According to B2GP-PLYP-D3(BJ)//ωB97X-D3(BJ), the gas-phase dissociative electron attachment e⁻ + GeCl(NMe2) → GeCl⁻ + NMe2 (remark: not checked against measurements) has a thermochemical onset at 0 K of 2.17 eV.